HSE06 hybrid DFT gives monoclinic Ca2O8Zr3 in C2/m a theoretical energy gap of 5.40 eV.
r2SCAN+U gives cubic F6LiPuRb2 in Fm-3m a ⟨V_Bader⟩(Rb) of 24.6 Å3, a ⟨V_Bader⟩(Li) of 3.1 Å3, a ⟨V_Bader⟩(Pu) of 18.0 Å3 and a ⟨V_Bader⟩(F) of 15.7 Å3.
r2SCAN meta-GGA gives Ba2Ir5B4 in Fmmm a number of electrons in occupied 5p states per Ba atom of 5.9, an occupied Ba 5p band center relative to the Fermi level of -12.84 eV, a number of electrons in occupied 5d states per Ir atom of 7.9, an occupied Ir 5d band center relative to the Fermi level of -3.10 eV, a number of electrons in occupied 2p states per B atom of 2.6 and an occupied B 2p band center relative to the Fermi level of -4.05 eV.
r2SCAN meta-GGA gives monoclinic As2LiO7Y in C2 an effective mass of electrons at an angle of 5° to [10−1] of 0.44 m0, an effective mass of electrons at an angle of 14° to [101] of 0.62 m0 and a conduction-band effective mass along b of 0.68 m0.
r2SCAN shifted to the HSE06 gap predicts that cubic Ca3F8Hg in Pm-3m has a long-wavelength limit of the optical refractive index n_∞ of 1.54, an optical dielectric constant of 2.36, a refractive index n (λ = 589 nm) of 1.55, a V_d of 68, a photon energy hν at the 1 per micron onset of direct absorption of 6.44 eV and a theoretical offset of the absorption onset above the band gap of 1.10 eV.
r2SCAN meta-GGA predicts that tetragonal AgGa12Mg3 in P4/mmm has an absorptive part of the interband relative permittivity at 0.5 eV of 139, an absorptive part of the interband relative permittivity at 0.75 eV of 144, an absorptive part of the interband relative permittivity at 1 eV of 119, an absorptive part of the interband relative permittivity at 1.25 eV of 66, an absorptive part of the interband relative permittivity at 1.5 eV of 37 and an absorptive part of the interband relative permittivity at 2 eV of 17.
r2SCAN+rVV10 predicts that monoclinic NaSCN·2H2O in C2/c has a number of electrons in occupied 1s states per H atom of 0.4, an occupied H 1s band center relative to the valence band maximum of -7.39 eV, a number of electrons in occupied 3p states per S atom of 4.3 and an occupied S 3p band center relative to the valence band maximum of -1.89 eV.
r2SCAN meta-GGA predicts that Sr5Al5Si in P-6m2 has a number of electrons in occupied 3p states per Al atom of 2.6, an occupied Al 3p band center relative to the Fermi level of -2.29 eV, a number of electrons in occupied 3p states per Si atom of 4.1 and an occupied Si 3p band center relative to the Fermi level of -1.11 eV.
r2SCAN meta-GGA predicts that tetragonal Ga2LaPt2 in I4/mmm has a small-sphere absorption in water over the 400–700 nm range of 21 μm²/μm³ and a small-sphere absorption in water over the 700–1350 nm range of 5.6 μm²/μm³.
r2SCAN meta-GGA predicts that monoclinic Au2Cu3Zn4 in C2/m has a L* of 85, an a* coordinate in CIELAB color space of 4, a CIELAB b* of 6 and a chroma (C*_ab) of 8.
r2SCAN meta-GGA gives rhombohedral Au8Bi3Ca in R3m a ⟨V_Bader⟩(Ca) of 13.8 Å3, a ⟨V_Bader⟩(Au) of 21.0 Å3 and a ⟨V_Bader⟩(Bi) of 25.3 Å3.
r2SCAN+rVV10 gives trigonal BiCaCsI6 in P312 a principal EFG component V_zz at the I site of 32.8 ×10²¹ V/m², an asymmetry parameter η of the I EFG tensor of 0.41, a magnitude of the I quadrupole coupling constant of 545 MHz and a highest-frequency I NQR line of 158 MHz.
r2SCAN+rVV10 gives monoclinic Na3Pa2PuTe6 in C2/m a theoretical minimum direct band gap of 0.15 eV and a theoretical energy gap including spin-orbit interaction of 0.06 eV.
r2SCAN meta-GGA predicts that orthorhombic B4Ca2Co2Ir2Rh in Fmmm has a nearest-neighbour Co–B distance of 1.99 angstrom, a nearest-neighbour Ir–B distance of 2.16 angstrom, a nearest-neighbour Rh–B distance of 2.19 angstrom and a nearest-neighbour Ca–B distance of 2.84 angstrom.
r2SCAN meta-GGA predicts that tetragonal Al7AuBa2 in P-4m2 has a ħω_p of 3.62 eV, a root mean square (RMS) electron velocity on the Fermi surface of 5.81 ×10⁵ m/s, a resistivity–mean free path product (ρλ) of 23.7 ×10⁻¹⁶ Ω m², a lowest plasma frequency ω_p of 2.33 eV, a largest principal value of ω_p of 4.12 eV and a ρ_0λ along the best axis of 19.4 ×10⁻¹⁶ Ω m².
r2SCAN meta-GGA gives tetragonal AlCa8 in I4/mmm an average partial charge on calcium by Bader partitioning of 0.37 e and an average partial charge on aluminum by Bader partitioning of -2.93 e.